Simulation summary

Compound, Symmetry, System, Method, Result
HfAu4Ga, Cmmm, "(100) surface, 9.8 Å film", r2SCAN, mean distance to the closest neighbouring atom 2.796 Å; film thickness t from the outermost nuclear positions 7.606 Å; shortest interatomic contact 2.782 Å
(100) ZrCoGe surface, P4/nmm, film thickness 5.7 Å, r2SCAN, mean distance to the closest neighbouring atom 2.428 Å; film thickness t from the outermost nuclear positions 4.137 Å; shortest interatomic contact 2.332 Å
(001) α-CsReO4 surface, I41/amd, film thickness 7.3 Å, r2SCAN, mean distance to the closest neighbouring atom 1.959 Å; film thickness t from the outermost nuclear positions 5.509 Å; shortest interatomic contact 1.738 Å
(010) Ba3LaO4 surface, C2/m, film thickness 3.8 Å, r2SCAN, mean distance to the closest neighbouring atom 2.334 Å; film thickness t from the outermost nuclear positions 2.825 Å; shortest interatomic contact 2.206 Å
TaPt5, Cmmm, "(010) surface, 11.8 Å film", r2SCAN, mean distance to the closest neighbouring atom 2.711 Å; film thickness t from the outermost nuclear positions 9.619 Å; shortest interatomic contact 2.681 Å
(10-10) URuGa surface, P-62m, film thickness 17.4 Å, PBEsol, mean distance to the closest neighbouring atom 2.625 Å; film thickness t from the outermost nuclear positions 15.96 Å; shortest interatomic contact 2.513 Å
(100) Nb2In5 surface, P4/mbm, film thickness 10.0 Å, r2SCAN, mean distance to the closest neighbouring atom 2.901 Å; film thickness t from the outermost nuclear positions 9.211 Å; shortest interatomic contact 2.828 Å
IrNiO4, -, "(001) film, thickness ≈ 10 Å, indices referred to the ordered cell, S substituted for the outermost O", PBEsol, mean distance to the closest neighbouring atom 1.915 Å; out-of-plane distance between the outermost atoms 10.16 Å; distance from a substituted site to the nearest host atom in the film 2.127 Å
(11-20) MgGa surface, P-6m2, film thickness 4.7 Å, r2SCAN, mean distance to the closest neighbouring atom 2.779 Å; film thickness t from the outermost nuclear positions 3.175 Å; shortest interatomic contact 2.757 Å
Ag2Cu2TeO6, -, "(010) film, about 9 Å thick (on the ordered crystal's own axes), with Zn for the outermost Cu", PBEsol, mean distance to the closest neighbouring atom 1.987 Å; out-of-plane distance between the outermost atoms 7.074 Å; distance from a substituted site to the nearest host atom in the film 1.942 Å
(100) Cs2GeCl4Br2 surface, I4/mmm, film thickness 11.1 Å, HSE06, mean distance to the closest neighbouring atom 2.643 Å; film thickness t from the outermost nuclear positions 10.79 Å; shortest interatomic contact 2.275 Å
Hf2AlC MAX phase, P63/mmc, "(10-10) surface, 5.6 Å film", r2SCAN, mean distance to the closest neighbouring atom 2.348 Å; film thickness t from the outermost nuclear positions 5.423 Å; shortest interatomic contact 2.184 Å